{"formula": "orthorhombic Au4AgCu2", "sg": "No. 55", "case": "palladium substitutional on gold (12-fold site), 1-in-16 replacement", "xc": "MS-PBEl", "remark": "doubtful: it includes the strain energy of another functional's geometry", "substitution energy E_sub [eV]": -0.1}
{"formula": "tetragonal TaNbRu5Co", "sg": "No. 123", "case": "neutral antisite niobium on the tantalum sublattice, supercell size: 32 atoms, reference: pure elements", "xc": "MACE-MPA-0 (machine-learned potential)", "energy of formation [eV]": 0.4}